Simulation summary

Q: What does SCAN give for ZrTiSr₂O₆ (space group No. 123) (remark: doubtful)?
A: The reciprocal of the direction-averaged inverse hole effective mass is 1.291 m_e.

Task: estimate the vdW-DF-C09 result for SnGeN₂ (space group No. 46).
Answer: reciprocal of the direction-averaged inverse hole effective mass 0.546 m_e

Task: estimate the PBE result for MoCrO₆ (space group No. 11).
Answer: reciprocal of the direction-averaged inverse hole effective mass 2.001 m_e

Q: What does PBE+D3(BJ) give for VTaSe₅ (space group No. 6) (under biaxial strain of +2% in the (001) plane, other dimensions fixed) (remark: doubtful: the gap is so narrow that the bands may be inverted)?
A: The reciprocal of the direction-averaged inverse hole effective mass is 1.466 m_e.

Task: estimate the r2SCAN result for gamma-trisilicon tetranitride (+0.8% (110) biaxial strain) (remark: doubtful).
Answer: reciprocal of the direction-averaged inverse hole effective mass 0.748 m_e

Task: estimate the r2SCAN result for AlIn₃Cu₄O₈ (space group No. 10) (remark: doubtful).
Answer: reciprocal of the direction-averaged inverse hole effective mass 3.233 m_e

Task: estimate the PBEsol result for Li₈S₃O (space group No. 221) (under biaxial strain of +2.25% in the (001) plane, other dimensions fixed).
Answer: reciprocal of the direction-averaged inverse hole effective mass 0.768 m_e, energy relative to the unstrained structure 4.757 meV atom⁻¹ and average in-plane stress (tensile positive) 2.521 GPa

Q: What does WC give for Sn₂SeO₃ (space group No. 166)?
A: The reciprocal of the direction-averaged inverse hole effective mass is 1.882 m_e, the Voigt–Reuss–Hill shear modulus is 41.99 GPa, the aggregate Young's modulus Y (VRH) is 106.1 GPa, the single-crystal elastic constant C11 is 127.9 GPa and the single-crystal elastic constant C12 is 41.61 GPa.

Q: What does PBE+D3(BJ) give for MoWS₂Se₂ (space group No. 187) (ε_[11̄00] = -0.5%, uniaxial)?
A: The reciprocal of the direction-averaged inverse hole effective mass is 0.760 m_e, the energy relative to the unstrained structure is 0.350 meV atom⁻¹ and the uniaxial stress (+ tensile, − compressive) is -1.054 GPa.

Q: What does PBEsol give for ScAl2GaO6 (space group R3) (+1.12% shear strain between [1-100] and [0001]) (remark: doubtful)?
A: The reciprocal of the direction-averaged inverse hole effective mass is 4.295 m_e.

Q: What does PBEsol give for Zn₂Mg₃S₅ (space group No. 71) (remark: doubtful)?
A: The reciprocal of the direction-averaged inverse hole effective mass is 0.522 m_e.

Q: What does PBE+D3(BJ) give for Zn₅Mg₃O₈ (space group No. 156) (under biaxial strain of +2% in the (112̄0) plane, other dimensions fixed)?
A: The reciprocal of the direction-averaged inverse hole effective mass is 0.828 m_e.

Q: What does LDA give for 2H-MoTe2 (space group P63/mmc)?
A: The reciprocal of the direction-averaged inverse hole effective mass is 1.308 m_e.

Q: What does PBEsol give for Au₃Y₃Sb₄ (space group No. 220) (+1.2% (001) biaxial strain)?
A: The reciprocal of the direction-averaged inverse hole effective mass is 0.882 m_e, the energy relative to the unstrained structure is 3.208 meV atom⁻¹ and the average in-plane stress (tensile positive) is 1.811 GPa.

Task: estimate the PBEsol result for SnSi₄C₅ (space group No. 156).
Answer: reciprocal of the direction-averaged inverse hole effective mass 0.591 m_e

Q: What does PBE give for Ba2Sb2O5 (space group P21/c) (+1% biaxial strain in the (001) plane) (remark: doubtful)?
A: The reciprocal of the direction-averaged inverse hole effective mass is 1.413 m_e.